formula	symmetry	system	theory	average electron effective mass [m_e]
LiFeBr2I2	No. 5	-0.75% isotropic strain within the (001) plane	HSEsol	7.58